{"formula": "Si(100)-(2×1):H,OH (one of each per dimer, OH at the same end of every dimer in a row)", "case": "band of the Si-H stretch of SiH bonded to three Si (one mode per cell) at the reacting site before the step O-H* + HfCl4 → O-HfCl3* + HCl, 1.2 nm² cell", "xc": "PBEsol", "remark": "not checked against measurements; rough, from few k-points", "IR band intensity per simulation cell (sum over both field directions parallel to the surface) [km/mol]": 20}
{"formula": "α-cristobalite SiO2(101) with 4.9 single silanols per nm²", "case": "band of the bend of CH bonded to two C and Hf (the 5th highest in wavenumber of 5 such; 2 modes per cell) at the reacting site after the step O-H* + Hf(MeCp)2Me(OMe) → O-Hf(MeCp)2(OMe)* + CH4, 1.6 nm² cell", "xc": "rev-vdW-DF2", "remark": "not checked against measurements; the product may have lower forms", "absolute IR intensity A per cell (E-field perpendicular to the surface) [km/mol]": 4.7}
{"formula": "hydroxylated monoclinic HfO2(-111), with 2.3 terminal OH and 2.3 bridging OH per nm²", "case": "band of the scissor of CH2 bonded to C and S (one mode per cell) at the reacting site after the step OH* + EtSH → SEt* + H2O, 1.3 nm² cell", "xc": "r2SCAN+rVV10", "remark": "not checked against measurements; the product may have lower forms", "absolute IR intensity A per cell (E-field perpendicular to the surface) [km/mol]": 0.0}
{"formula": "Ge(100)-(2×1), with one H on each dimer atom", "case": "band of the bend of GeH bonded to three Ge (10 modes per cell) at the reacting site before the step Ge-H* + Hf(NEtMe)4 → Ge-Hf(NEtMe)3* + HNEtMe, 1.3 nm² cell", "xc": "PBEsol", "remark": "not checked against measurements; rough, from few k-points", "IR band intensity per simulation cell (sum over both field directions parallel to the surface) [km/mol]": 5500}
{"formula": "β-Si3N4(0001) covered with NH2 (6.0 nm⁻²) and NH (6.0 nm⁻²)", "case": "band of the symmetric N-H stretch of weakly hydrogen-bonded NH2 bonded to Si (2 modes per cell) at the reacting site before the step N-H* + SiMe3Cl → N-SiMe3* + HCl, 1.5 nm² cell", "xc": "PBEsol", "remark": "not checked against measurements", "absolute IR intensity A per cell (E-field perpendicular to the surface) [km/mol]": 3.8}
{"formula": "hydroxylated α-Al2O3(0001), with 15.3 bridging OH per nm²", "case": "band of the bend of OH bonded to two Al (the highest in wavenumber of 3 such; one mode per cell) at the reacting site after the step O-H* + Hf(OMe)4 → O-Hf(OMe)3* + MeOH, 1.4 nm² cell", "xc": "PBEsol", "remark": "not checked against measurements; the product may have lower forms; rough, from few k-points", "IR band intensity per simulation cell (sum over both field directions parallel to the surface) [km/mol]": 89}
{"formula": "NH2/H-terminated AlN(10-10) (one NH2 on each surface Al, one H on each surface N)", "case": "band of the antisymmetric N-H stretch of weakly hydrogen-bonded NH2 bonded to Al (6 modes per cell) at the reacting site before the step N-H* + MoO2Cl2 → N-MoO2Cl* + HCl, 0.9 nm² cell", "xc": "PBEsol", "remark": "not checked against measurements; rough, from few k-points", "IR band intensity per simulation cell (sum over both field directions parallel to the surface) [km/mol]": 140}